Simulation summary

[r²SCAN+rVV10] ThSn2N in P4/nmm: shear modulus = 27 GPa, Young's modulus = 72 GPa
[r²SCAN+rVV10, harmonic] AgInSe2 in R3m, element: Ag: root-mean-square displacement of Ag along one axis at 298 K by r2SCAN with dispersion forces = 0.281 Å
[r2SCAN meta-GGA] Ba3V2Se8 in I-43d: bulk modulus = 21 GPa
[r2SCAN meta-GGA] Sr2EuMgSi2O8 in P21/c: bulk modulus = 110 GPa
[r2SCAN meta-GGA] SrCaMn2Bi2H2 (102) surface in P4mm: surface energy = 0.51 J/m²
[HSE06+D3] Na2VTe2 in R-3m: volume = 25.1 Å³ per atom
[r²SCAN+rVV10] K2(NO3)(N3) in Amm2: formation energy = -0.65 eV per atom
[strained cells' stresses (r²SCAN)] Li3Zr4Ni4In3Pb in R3m, temperature: 300, bands: hse06, carriers: electrons, doping: 19: longitudinal modulus, as AMSET was given it = 209 GPa
[r2SCAN meta-GGA] CsHf3Sb5 in P6/mmm: formation energy = -0.45 eV per atom
[Boltzmann equation in the hybrid HSE06] ZnBe3Se4 in P-43m, temperature: 300: mean lattice thermal conductivity at 300 K by the Boltzmann equation in HSE06 = 28.64 W/(m K), lattice thermal conductivity in its worst direction at 300 K by the Boltzmann equation in HSE06 = 28.64 W/(m K), ratio of the best direction's lattice thermal conductivity to the worst's at 300 K by the Boltzmann equation in HSE06 = 1.00, mean width of the phonons, as a share of their frequency, at 300 K by the Boltzmann equation in HSE06 = 0.46 %, share of the lattice thermal conductivity that is tunnelling between modes at 300 K by the Boltzmann equation in HSE06 = 0.63 %
[HSEsol] NaBi4Mg2O4F9 in Cmc21: formation energy = -2.50 eV per atom
[r2SCAN meta-GGA] ScAl4C4 in P-3m1: bulk modulus = 170 GPa
[r2SCAN meta-GGA] W2CuGaAl4 in P-4m2: volume = 14.4 Å³ per atom
[r²SCAN+rVV10] ScBr3 (10-17) surface in R-3: surface energy = 0.22 J/m²
[r2SCAN meta-GGA] Re7Os2Pt in Amm2: shear modulus = 216 GPa, Young's modulus = 548 GPa
[r2SCAN meta-GGA] Lu3InO6 in R-3: formation energy = -3.34 eV per atom
[linear response in r²SCAN] NbSi2P4 in R3m, spin-orbit: if heavy: electron-phonon coupling λ in r2SCAN, with any correction for spin-orbit coupling = 1.32
[r²SCAN+D4] Ge2SiAs in R-3m: density = 4.57 g/cm³, energy above competing phases = 60 meV/atom
[r2SCAN meta-GGA] RuP4 in P41212, temperature: 300: lattice thermal conductivity in its best direction at 300 K by the Boltzmann equation in r2SCAN = 16.15 W/(m K), mean lattice thermal conductivity with one isotope of each element at 300 K by the Boltzmann equation in r2SCAN = 16.38 W/(m K), share of the heat-carrying phonons' scattering that is by four-phonon collisions at 300 K by the Boltzmann equation in r2SCAN = 3.4 %, free path beyond which half of the heat is carried at 300 K by the Boltzmann equation in r2SCAN = 87.7 nm, lattice thermal conductivity along a at 300 K by the Boltzmann equation in r2SCAN = 16.15 W/(m K), lattice thermal conductivity along b at 300 K by the Boltzmann equation in r2SCAN = 16.15 W/(m K)
[r2SCAN meta-GGA] CsSc2SbO6 in R-3: volume = 18.5 Å³ per atom
[r2SCAN meta-GGA] AuZn2 in P-62m, (30-32) surface: surface energy = 0.84 J/m²
[r2SCAN meta-GGA] Zr2SiAsSe2 in P-4m2: ratio of the second-greatest to the greatest of the three principal plasma energies = 1, share of sunlight that a flat surface absorbs = 53 %, transmittance of daylight through a film 10 nm thick = 30 %, plasmonic quality −ε1/ε2 at 633 nm = 0.00, reflectance at 633 nm = 42 %, contrast of the reflectance between polarisations at 633 nm = 1 points
[r²SCAN+rVV10] SbAsTe2S in P3m1: magnetic moment = 0.00 μB per atom
[r2SCAN meta-GGA] Co2AlB2 in Cmmm: formation energy = -0.26 eV per atom